First-principles data

Si-H cleavage by H2O(l) in Si(OH)3-H, 3 further explicit waters, in pure water, an alternative to the lowest path found, associative path
functional: ωB97M-V/C-PCM//B3LYP-D4
remark: this method missed its lab check
Gibbs free energy barrier at 25 °C (largest rise from the reactants or any preceding minimum): 116.2 kJ mol⁻¹

the aqueous cleavage of the Ga-N bond of Ga(OH)2(H2O)-NH2 (a cluster model of GaN) by H3PO4, 3 further explicit waters, etchant at 1 mol/L, a path on which the metal first binds the new group
functional: PBE0-D3(BJ)/SMD//B3LYP-D4
remark: this method missed its lab check; the metal has fewer neighbors than in many solids, so may react far more easily than its film; the metal may hold too few waters; ωB97M-V's barriers on metals are below measured ones
Gibbs free energy barrier at 25 °C (largest rise from the reactants or any preceding minimum): 56.5 kJ mol⁻¹
log10 k (Eyring, per bond, k in s⁻¹, 25 °C, 1 M etchant): 2.9

splitting of Hf(OH)3-OHf(OH)3 (model cluster for HfO2) at its Hf–O bond by aqueous HF with two etchant molecules taking part, 3 further explicit waters, etchant at 1 mol/L, its parts already together, a path on which the metal first binds the new group
functional: PBE0-D3(BJ)/SMD//B3LYP-D4
remark: this method missed its lab check; the metal has fewer neighbors than in many solids, so may react far more easily than its film; the metal may hold too few waters; ωB97M-V's barriers on metals are below measured ones; forms with a further bridge, which can be much lower, were left out
Gibbs free energy barrier at 25 °C (largest rise from the reactants or any preceding minimum): 53.7 kJ mol⁻¹
log10 k (Eyring, per bond, k in s⁻¹, 25 °C, 1 M preassociated etchant): 3.4

breaking of the silicon-silicon bond in SiH2(OH)-SiH2OH (a molecular model of silicon) by the F⁻ ion in water, 3 further explicit waters, etchant at 1 mol/L, an alternative to the lowest path found, associative path
functional: DLPNO-CCSD(T)/CBS//B3LYP-D4 plus ωB97M-V/SMD solvation
remark: this method missed its lab check
Gibbs free energy barrier at 25 °C (largest rise from the reactants or any preceding minimum): 72.7 kJ mol⁻¹

the aqueous cleavage of the Si-C bond of SiF3-CH2SiH3 (a cluster model of SiC or SiCO) by water, 3 further explicit waters, in pure water, an alternative to the lowest path found, associative path
functional: ωB97M-V/SMD//B3LYP-D4
remark: this method missed its lab check
Gibbs free energy barrier at 25 °C (largest rise from the reactants or any preceding minimum): 151.0 kJ mol⁻¹

oxidation of the Ge–Ge bond in the germanium cluster model GeH(GeH3)F–GeH3 by HO2⁻ in aqueous solution, 3 further explicit waters, etchant at 1 mol/L, multistep oxidation
functional: r²SCAN-D4/SMD//B3LYP-D4
remark: this method missed its lab check; ωB97M-V's barriers for Ge and SiGe are far above those from measured etch rates
Gibbs free energy barrier at 25 °C (largest rise from the reactants or any preceding minimum): 38.9 kJ mol⁻¹
log10 k (Eyring, per bond, k in s⁻¹, 25 °C, 1 M etchant): 6.0

Si nitride Si-N bond cleavage by F⁻ (Si(NH2)2F-NH2 cluster, water as solvent), 3 further explicit waters, etchant at 1 mol/L, associative path
functional: DLPNO-CCSD(T)/CBS//B3LYP-D4 plus ωB97M-V/SMD solvation
remark: this method missed its lab check; ωB97M-V's Si-N barriers are far below those from measured etch rates
Gibbs free energy barrier at 25 °C (largest rise from the reactants or any preceding minimum): 86.7 kJ mol⁻¹
log10 k (Eyring, per bond, k in s⁻¹, 25 °C, 1 M etchant): -2.4

wet-chemical oxidation of the Ge-H bond in GeH(GeH3)2-H (cluster model for Ge) with an aqueous H2O2 solution, 6 further explicit waters, etchant at 1 mol/L, one-step oxidation
functional: LC-ωPBE-D3(BJ)/SMD//B3LYP-D4
remark: this method missed its lab check; B3LYP-D4 and ωB97M-V disagree, so the saddle may be misplaced; ωB97M-V's barriers for Ge and SiGe are far above those from measured etch rates
Gibbs free energy barrier at 25 °C (largest rise from the reactants or any preceding minimum): 181.7 kJ mol⁻¹
log10 k (Eyring, per bond, k in s⁻¹, 25 °C, 1 M etchant): -19.0

Si(OH)3-NH2 + H3O⁺ acid hydrolysis reaction in water (Si–N cleavage, silicon nitride cluster model), 6 further explicit waters, etchant at 1 mol/L, associative path
functional: r²SCAN-D4/SMD//B3LYP-D4
remark: this method missed its lab check; ωB97M-V's Si-N barriers are far below those from measured etch rates
Gibbs free energy barrier at 25 °C (largest rise from the reactants or any preceding minimum): 20.7 kJ mol⁻¹
log10 k (Eyring, per bond, k in s⁻¹, 25 °C, 1 M etchant): 9.2

Si–N bond rupture upon H3PO4 attack on the silicon nitride model compound Si(NH2)2F-NHSiH3 in aqueous media, 4 further explicit waters, etchant at 1 mol/L, associative path
functional: r²SCAN-D4/SMD//B3LYP-D4
remark: this method missed its lab check; probably overstates the barrier, as another protonated group would leave first; ωB97M-V's Si-N barriers are far below those from measured etch rates
Gibbs free energy barrier at 25 °C (largest rise from the reactants or any preceding minimum): 33.2 kJ mol⁻¹
log10 k (Eyring, per bond, k in s⁻¹, 25 °C, 1 M etchant): 7.0

Si–O bond-breaking reaction in the etching of SiO2 by aqueous OH⁻ with N(CH3)4⁺, modeled by the Si(OH)2F-OSiH3 cluster, 3 further explicit waters, etchant at 1 mol/L, its parts already together, an alternative to the lowest path found, associative path
functional: ωB97M-V/SMD//B3LYP-D4
remark: this method missed its lab check
Gibbs free energy barrier at 25 °C (largest rise from the reactants or any preceding minimum): 59.4 kJ mol⁻¹

scission of the Si-N bond of SiF3-NHSi(OH)3 (a Si3N4 model cluster) by HF2⁻ in aqueous solution, 3 further explicit waters, etchant at 1 mol/L, associative path
functional: r²SCAN-D4/SMD//B3LYP-D4
remark: this method missed its lab check; ωB97M-V's Si-N barriers are far below those from measured etch rates
Gibbs free energy barrier at 25 °C (largest rise from the reactants or any preceding minimum): 24.2 kJ mol⁻¹
log10 k (Eyring, per bond, k in s⁻¹, 25 °C, 1 M etchant): 8.5

the aqueous cleavage of the Si-O bond of SiF2-O in the ring SiF2O(SiH2O)4 (a cluster model of SiO2) by HF2⁻, 3 further explicit waters, etchant at 1 mol/L, associative path
functional: ωB97M-V/SMD//B3LYP-D4
remark: this method missed its lab check
Gibbs free energy barrier at 25 °C (largest rise from the reactants or any preceding minimum): 23.9 kJ mol⁻¹
log10 k (Eyring, per bond, k in s⁻¹, 25 °C, 1 M etchant): 8.6
common logarithm of the per-bond second-order rate constant k2 in L mol⁻¹ s⁻¹ (Eyring theory, 25 °C, infinite dilution): 8.6

the aqueous cleavage of the Si-O bond of SiF3-OSiF3 (a cluster model of SiO2) by water, 3 further explicit waters, in pure water, an alternative to the lowest path found, associative path
functional: PBE0-D3(BJ)/SMD//B3LYP-D4
remark: this method missed its lab check; rough, as a constrained structure stands in for a saddle
Gibbs free energy barrier at 25 °C (largest rise from the reactants or any preceding minimum): 32.6 kJ mol⁻¹

wet-etch step in which HF in water breaks the Si-Sn bond of the SiGeSn cluster model SiH2(OH)-SnH3, 3 further explicit waters, etchant at 1 mol/L, associative path
functional: ωB97M-V/C-PCM//B3LYP-D4
remark: this method missed its lab check
Gibbs free energy barrier at 25 °C (largest rise from the reactants or any preceding minimum): 67.8 kJ mol⁻¹
log10 k (Eyring, per bond, k in s⁻¹, 25 °C, 1 M etchant): 0.9

aqueous oxidation of the Si-Si bond of SiH2(OH)-SiH2BH3⁻ (a cluster model of boron-doped silicon) by H2O2, 3 further explicit waters, etchant at 1 mol/L, multistep oxidation
functional: PBE0-D3(BJ)/SMD//B3LYP-D4
remark: this method missed its lab check
Gibbs free energy barrier at 25 °C (largest rise from the reactants or any preceding minimum): 110.0 kJ mol⁻¹
log10 k (Eyring, per bond, k in s⁻¹, 25 °C, 1 M etchant): -6.5

the aqueous cleavage of the Si-O bond of Si(NH2)(OH)2-OSiH3 (a cluster model of silicon oxynitride) by water (helped by H3PO4), 3 further explicit waters, etchant at 1 mol/L, associative path
functional: ωB97M-V/SMD//B3LYP-D4
remark: this method missed its lab check; probably overstates the barrier, as another protonated group would leave first
ΔG‡ at 25 °C (maximum rise in G from the reactants or any prior on- or off-path minimum): 55.5 kJ mol⁻¹
log10 k (Eyring, per bond, k in s⁻¹, 25 °C, 1 M etchant): 3.1
common logarithm of the per-bond second-order rate constant k2 in L mol⁻¹ s⁻¹ (Eyring theory, 25 °C, infinite dilution): 5.9

Si–N bond rupture upon HF attack on the silicon nitride model compound SiF3-N(SiH3)2 in aqueous media, 3 further explicit waters, etchant at 1 mol/L, associative path
functional: DLPNO-CCSD(T)/CBS//B3LYP-D4 plus ωB97M-V/SMD solvation
remark: this method missed its lab check; ωB97M-V's Si-N barriers are far below those from measured etch rates
Gibbs free energy barrier at 25 °C (largest rise from the reactants or any preceding minimum): 46.1 kJ mol⁻¹
log10 k (Eyring, per bond, k in s⁻¹, 25 °C, 1 M etchant): 4.7

Si-Si bond oxidation by HOCl in water (silicon cluster model Si(SiH3)2(OH)-SiH3), 3 further explicit waters, etchant at 1 mol/L, an alternative to the lowest path found, multistep oxidation
functional: ωB97M-V/C-PCM//B3LYP-D4
remark: this method missed its lab check
Gibbs free energy barrier at 25 °C (largest rise from the reactants or any preceding minimum): 93.2 kJ mol⁻¹

cleavage of the Ge–Si bond by aqueous HF2⁻ in the Ge(SiH3)(OH)2-SiH3 cluster model of SiGe, 3 further explicit waters, etchant at 1 mol/L, an alternative to the lowest path found, direct path with no adduct
functional: LC-ωPBE-D3(BJ)/SMD//B3LYP-D4
remark: this method missed its lab check; ωB97M-V's barriers for Ge and SiGe are far above those from measured etch rates
Gibbs free energy barrier at 25 °C (largest rise from the reactants or any preceding minimum): 152.7 kJ mol⁻¹

Si–O bond cleavage in Si(OH)F2-OSiH3 (a cluster model of SiO2) by aqueous NH2OH attacking through its O atom, 3 further explicit waters, etchant at 1 mol/L, an alternative to the lowest path found, associative path
functional: DLPNO-CCSD(T)/CBS//B3LYP-D4 plus ωB97M-V/SMD solvation
remark: this method missed its lab check
Gibbs free energy barrier at 25 °C (largest rise from the reactants or any preceding minimum): 74.0 kJ mol⁻¹

cleavage of the Si–O bond by aqueous NH2O⁻ in the Si(OH)2F-OSiH3 cluster model of SiO2, 3 further explicit waters, etchant at 1 mol/L, associative path
functional: ωB97M-V/C-PCM//B3LYP-D4
remark: this method missed its lab check
Gibbs free energy barrier at 25 °C (largest rise from the reactants or any preceding minimum): 62.9 kJ mol⁻¹
log10 k (Eyring, per bond, k in s⁻¹, 25 °C, 1 M etchant): 1.8

nucleophilic attack by F⁻(aq) on the SiON model cluster Si(NHSiH3)(OSiH3)(OH)-OSiH3 with rupture of the Si–O bond, 3 further explicit waters, etchant at 1 mol/L, associative path
functional: PBE0-D3(BJ)/SMD//B3LYP-D4
remark: this method missed its lab check
Gibbs free energy barrier at 25 °C (largest rise from the reactants or any preceding minimum): 70.3 kJ mol⁻¹
log10 k (Eyring, per bond, k in s⁻¹, 25 °C, 1 M etchant): 0.5

Si–N bond rupture upon H3PO4 attack on the silicon nitride model compound Si(NH2)3-N(SiH3)2 in aqueous media, 3 further explicit waters, etchant at 1 mol/L, an alternative to the lowest path found, associative path
functional: LC-ωPBE-D3(BJ)/SMD//B3LYP-D4
remark: this method missed its lab check; rough, as a constrained structure stands in for a saddle; ωB97M-V's Si-N barriers are far below those from measured etch rates
Gibbs free energy barrier at 25 °C (largest rise from the reactants or any preceding minimum): 66.2 kJ mol⁻¹

the aqueous cleavage of the Si-C bond of SiF3-CH3 (a cluster model of a low-k organosilicate) by HF2⁻, 3 further explicit waters, etchant at 1 mol/L, associative path
functional: ωB97M-V/C-PCM//B3LYP-D4
remark: this method missed its lab check
Gibbs free energy barrier at 25 °C (largest rise from the reactants or any preceding minimum): 113.4 kJ mol⁻¹
log10 k (Eyring, per bond, k in s⁻¹, 25 °C, 1 M etchant): -7.1

the aqueous cleavage of the Si-N bond of Si(NH2)2(OH)-NHSiH3 (a cluster model of silicon nitride) by HF2⁻ with NH4⁺, 3 further explicit waters, etchant at 1 mol/L, its parts already together, associative path
functional: ωB97M-V/C-PCM//B3LYP-D4
remark: this method missed its lab check; probably overstates the barrier, as another protonated group would leave first; ωB97M-V's Si-N barriers are far below those from measured etch rates
Gibbs free energy barrier at 25 °C (largest rise from the reactants or any preceding minimum): 49.4 kJ mol⁻¹
log10 k (Eyring, per bond, k in s⁻¹, 25 °C, 1 M preassociated etchant): 4.1

reaction SiF3-OSiH3 + HF + HCl (aq, Si-O cleavage, SiO2 cluster model), 3 further explicit waters, etchant at 1 mol/L, its parts already together, an alternative to the lowest path found, associative path
functional: ωB97M-V/C-PCM//B3LYP-D4
remark: this method missed its lab check
Gibbs free energy barrier at 25 °C (largest rise from the reactants or any preceding minimum): 53.2 kJ mol⁻¹

Si(OH)3-NHSiF3 + H3O⁺ acid hydrolysis reaction in water (Si–N cleavage, silicon nitride cluster model), 3 further explicit waters, etchant at 1 mol/L, associative path
functional: ωB97M-V/SMD//B3LYP-D4
remark: this method missed its lab check; probably too high, as the hydronium must stay beside the bond; ωB97M-V's Si-N barriers are far below those from measured etch rates
Gibbs free energy barrier at 25 °C (largest rise from the reactants or any preceding minimum): 81.0 kJ mol⁻¹
log10 k (Eyring, per bond, k in s⁻¹, 25 °C, 1 M etchant): -1.4
common logarithm of the per-bond second-order rate constant k2 in L mol⁻¹ s⁻¹ (Eyring theory, 25 °C, infinite dilution): -1.4

Si–Ge bond cleavage by aqueous OH⁻ in Si(OSiH3)3-GeH3 (a cluster model of SiGe beneath its native oxide), 3 further explicit waters, etchant at 1 mol/L, associative path
functional: LC-ωPBE-D3(BJ)/SMD//B3LYP-D4
remark: this method missed its lab check; ωB97M-V's barriers for Ge and SiGe are far above those from measured etch rates
Gibbs free energy barrier at 25 °C (largest rise from the reactants or any preceding minimum): 52.0 kJ mol⁻¹
log10 k (Eyring, per bond, k in s⁻¹, 25 °C, 1 M etchant): 3.7

aqueous cleavage of the Si-Br bond of Si(SiH3)3-Br (a cluster model of silicon after a halogen's etch) by HO2⁻ (keeping its O-O bond), 3 further explicit waters, etchant at 1 mol/L, an alternative to the lowest path found, associative path
functional: ωB97M-V/C-PCM//B3LYP-D4
remark: this method missed its lab check; rough, as a constrained structure stands in for a saddle
Gibbs free energy barrier at 25 °C (largest rise from the reactants or any preceding minimum): 27.5 kJ mol⁻¹

aqueous cleavage of the Si-N bond of Si(NH2)2(OH)-NHSiH3 (a cluster model of silicon nitride) by water (helped by NH4⁺), 3 further explicit waters, etchant at 1 mol/L, associative path
functional: LC-ωPBE-D3(BJ)/SMD//B3LYP-D4
remark: this method missed its lab check; ωB97M-V's Si-N barriers are far below those from measured etch rates
Gibbs free energy barrier at 25 °C (largest rise from the reactants or any preceding minimum): 44.2 kJ mol⁻¹
log10 k (Eyring, per bond, k in s⁻¹, 25 °C, 1 M etchant): 5.1

aqueous oxidation of the Si-H bond of SiH-H on an edge of a ten-atom cage cut from silicon and capped with H, as on a (100) face (a cluster model of silicon) by peracetic acid, 3 further explicit waters, etchant at 1 mol/L, multistep oxidation
functional: LC-ωPBE-D3(BJ)/SMD//B3LYP-D4
remark: this method missed its lab check
Gibbs free energy barrier at 25 °C (largest rise from the reactants or any preceding minimum): 155.3 kJ mol⁻¹
log10 k (Eyring, per bond, k in s⁻¹, 25 °C, 1 M etchant): -14.4